Simulation summary

Crystal, Case, Functional, Result
"Zn(C2H5)2 + H2O2 → Zn(C2H5)(OOH) + C2H6 TS (protolysis, gas phase)", singlet pathway, ωB97X-D3(BJ), breaking Zn–C bond length 2.18 Å; Mayer bond order of the scissile zinc–carbon bond 0.51; breaking H–O bond length 1.28 Å; Mayer bond order of the scissile hydrogen–oxygen bond 0.39; incipient Zn–O bond distance 2.18 Å; Mayer bond order of the incipient Zn···O bond 0.46
the transition state of the gas-phase ligand exchange B(CH2CH3)(CH3)2 + Zn(C2H5)2 → B(CH2CH3)2(CH3) + Zn(C2H5)(CH3), "singlet path, step 2 of 2", ωB97X-D3(BJ), d(Zn–C) for the bond formed by the reaction 2.03 Å; bond order (Mayer) of the Zn–C bond formed on going from reactants to products 0.78